compound, symmetry, theory, remark, formation energy [eV/atom]
Co3O5Sr2, Immm, DFT (PBEsol), -, -1.56
HfSSe5Zr2, Cm, MS1, doubtful: it includes the strain energy of another functional's geometry, -1.44
BaPtTe, P63/mmc, hybrid DFT (HSE06), doubtful: it includes the strain energy of another functional's geometry, -1.36
Al2NbTi2, Amm2, DFT (PBEsol), -, -0.24
CTiZr, C2/m, DFT (r2SCAN), -, -0.75
LaNi3Rh2, Cmmm, r2SCAN+rVV10, -, -0.32
Ca2PtAu, Amm2, rSCAN, -, -0.92
Mo2S7SeW2, P3m1, TM, doubtful: it includes the strain energy of another functional's geometry, -0.92
BaMgTe2, Pnma, DFT (PBEsol), -, -1.29
AsSeTa, Pbcm, SevenNet-0 (machine-learned potential), -, -0.50
Ta2Nb2W4BC3, Cm, PET-OMat-S (machine-learned potential), -, -0.34
HfMo2Se2Te4, P-6m2, rVV10, -, -0.47
B2BaRh3, P6/mmm, DFT (LDA), doubtful: it includes the strain energy of another functional's geometry, -0.45
AsMgZr3, Pm-3m, DFT (PBEsol), -, -0.05
AlAu3Ga2O6, C2/m, hybrid DFT (HSE06), -, -1.43
CdMg2Te4Zn, Pmm2, DFT (LDA), -, -0.54
TiMo2AlC2, P63/mmc, LAK, -, -0.49
K3MgZnBiO6, C2, MS1, doubtful: it includes the strain energy of another functional's geometry, -1.56
MoTi2, P4/mmm, MACE-MPA-0 (machine-learned potential), -, -0.04
B2Ba2O6Sr, C2/m, SevenNet-0 (machine-learned potential), -, -2.86
AlLaSSe, Pm, DFT (PBEsol), -, -1.44
La2PdIrIn4, Amm2, hybrid DFT (HSE06), -, -0.77
ZrNiCuAl, F-43m, WC, -, -0.53
HfYZn4, P4/mmm, DFT (PBEsol), -, -0.18
AgBaIn2, R3m, DFT (r2SCAN), -, -0.41
Mg5Y, P4/mmm, MACE-MPA-0 (machine-learned potential), -, -0.03
As2LaPd2Sr, P-3m1, vdW-DF3-opt2, -, -1.13
AsBe2K2P, P-6m2, DFT (PBEsol), -, -0.40
SrPd2SiP, I4mm, hybrid DFT (HSE06), -, -0.92
Ag2RuZr, P4/mmm, DFT (PBEsol), -, -0.14
InKO2, R-3m, MACE-MPA-0 (machine-learned potential), -, -1.71
GeO4Zn2, Imma, MACE-MPA-0 (machine-learned potential), -, -1.64